First-principles data

- La4SnSi3 (Cm): r2SCAN elastic tensor component C11 91.3 GPa, elastic tensor component C12 40.4 GPa, elastic tensor component C13 38.6 GPa, elastic tensor component C22 113 GPa, elastic tensor component C23 50.0 GPa, elastic tensor component C33 125 GPa
- RaIn2Te4 (I422): r2SCAN+rVV10 ab-plane hole mass 1.4 m_e, hole eff. mass (c direction) 0.40 m_e
- Fe(HF2)F2 (C2/c): r2SCAN+U+rVV10 H–F nearest-neighbor distance 1.14 Å, Fe–F nearest-neighbor distance 1.92 Å
- VMn2Co5 (I4/mmm): r2SCAN average partial charge on vanadium by Bader partitioning 1.01 e, average partial charge on manganese by Bader partitioning 0.44 e, average partial charge on cobalt by Bader partitioning -0.38 e
- rhombohedral Bi (R-3m): r2SCAN+rVV10 real part of the dielectric constant at a wavelength of 633 nm -23, imaginary part of the dielectric function at 633 nm 48
- Ag4ZnAl2 (R-3m): r2SCAN average interband ε₂ between 800 and 2500 nm 26
- CuV2Se2S2 (F-43m): r2SCAN magnetization M 0.44 Bohr magnetons per atom
- Mn14FeGa (Cmmm): r2SCAN Mn–Fe nearest-neighbor distance 2.58 Å, minimum Mn–Mn interatomic distance 2.60 Å, Mn–Ga nearest-neighbor distance 2.61 Å
- Mo3AlB4 (Pmmm): r2SCAN absorption cross section per unit volume of a small sphere in water from 400 to 700 nm 11 μm²/μm³, absorption cross section per unit volume of a small sphere in water from 700 to 1350 nm 4.6 μm²/μm³
- CsTlSiSeS2 (C2/m): r2SCAN+rVV10 number of electrons in occupied 4p states per Se atom 4.7, occupied Se 4p band center relative to the valence band maximum -1.51 eV, number of electrons in occupied 3p states per S atom 4.7, occupied S 3p band center relative to the valence band maximum -2.38 eV
- BaLa3Ag4 (P4/mmm): r2SCAN reflectance (λ = 450 nm) 43 %, reflectance (λ = 550 nm) 57 %, reflectance (λ = 633 nm) 49 %, reflectance (λ = 650 nm) 48 %
- AgPaSe3 (C2/m): HSE06 theoretical Eg 1.78 eV
- Hf2Ni2AlBi (I-42d): r2SCAN shifted to the HSE06 gap + spin-orbit coupling zero-frequency electronic refractive index 4.59, high-frequency dielectric constant ε∞ 21.0, refractive index at 589 nm 4.53, birefringence in the long-wavelength limit 0.036, Δn(589 nm) 0.267, E_onset (direct absorption, α = 1/μm) 0.84 eV
- PtSnO4 (C2/m): r2SCAN+rVV10 me* along b 1.7 m_e, me* at 5° from c 3.3 m_e, effective mass of electrons at an angle of 5° to the normal of the (100) plane 12 m_e
- ScTiIrCu (F-43m): r2SCAN partial DOS of Sc 3d states at EF per eV and Sc atom 0.51, partial DOS of Ti 3d states at EF per eV and Ti atom 1.67, partial DOS of Ir 5d states at EF per eV and Ir atom 0.46, partial DOS of Cu 3d states at EF per eV and Cu atom 0.19
- Sc3PdAl3Si2 (P-62m): r2SCAN Vzz(Sc) -0.47 ×10²¹ V/m², (Vxx − Vyy)/Vzz at the Sc site 0.95, modulus of the scandium nuclear quadrupole coupling e²Qq/h 2.52 MHz, highest nuclear quadrupole resonance frequency of scandium 0.487 MHz, Vzz(Al) -1.39 ×10²¹ V/m², (Vxx − Vyy)/Vzz at the Al site 0.41
- K4UO5 (P-1): HSE06 theoretical minimum direct band gap 4.08 eV, theoretical E_gap with SO coupling 3.76 eV, theoretical smallest direct gap including spin–orbit coupling (SOC) 3.79 eV
- Ir2NiGe (Fmmm): r2SCAN Ni–Ge nearest-neighbor distance 2.42 Å, Ir–Ge nearest-neighbor distance 2.52 Å
- V2CrIr2CuAl2 (P-4m2): r2SCAN average Bader volume per V atom 9.6 Å³, average Bader volume per Cr atom 12.1 Å³, average Bader volume per Ir atom 25.4 Å³, average Bader volume per Cu atom 13.3 Å³, average Bader volume per Al atom 5.4 Å³
- Ca2Ni3Sn2 (Pmma): r2SCAN reflectance (λ = 450 nm) 48 %, reflectance (λ = 550 nm) 53 %, reflectance (λ = 633 nm) 54 %, reflectance (λ = 650 nm) 55 %
- BaLaIn2Sn2 (P-3m1): r2SCAN D(EF) with spin-orbit interaction 0.38 per eV per atom
- YCu2In5 (Immm): r2SCAN Cu–In nearest-neighbor distance 2.55 Å, Y–Cu nearest-neighbor distance 3.31 Å
- Mn3Ni12Ag (P4/mmm): r2SCAN Mn–Ni nearest-neighbor distance 2.50 Å, minimum Ni–Ni interatomic distance 2.50 Å, Ni–Ag nearest-neighbor distance 2.53 Å
- CoRhTiSe4 (Cm): r2SCAN shifted to the HSE06 gap zero-frequency electronic refractive index 4.56, high-frequency dielectric constant ε∞ 20.8, refractive index at 589 nm 4.05, birefringence in the long-wavelength limit 0.305, Δn(589 nm) 0.601, E_onset (direct absorption, α = 1/μm) 0.79 eV
- Sc2TiPd5 (Pbam): r2SCAN average interband ε₂ between 800 and 2500 nm 36
- Li4ZnH6 (Cc): r2SCAN formation enthalpy -0.32 eV per atom
- RhIrP (F-43m), 193Ir Mössbauer spectrum: r2SCAN Ir IS vs. Ir metal -0.84 mm/s, iridium quadrupole splitting Δ 0.00 mm/s
- Cs4ZnGe2O7 (P-1): r2SCAN Ge–O nearest-neighbor distance 1.72 Å, Zn–O nearest-neighbor distance 2.01 Å, Cs–O nearest-neighbor distance 2.96 Å
- BeH2Br2 (C2/c): r2SCAN+rVV10 number of electrons in occupied 1s states per H atom 1.0, occupied H 1s band center relative to the valence band maximum -4.17 eV, number of electrons in occupied 4p states per Br atom 5.2, occupied Br 4p band center relative to the valence band maximum -2.12 eV
- YVGe (P4/nmm): r2SCAN imaginary part of the interband dielectric function at 3 eV 10, imaginary part of the interband dielectric function at 5 eV 9.1
- RbAgPtCl6 (P312): r2SCAN+rVV10 average volume per atom 29.5 A^3/atom
- Cs7NaSi8 (Pa-3): HSE06 theoretical Eg 2.15 eV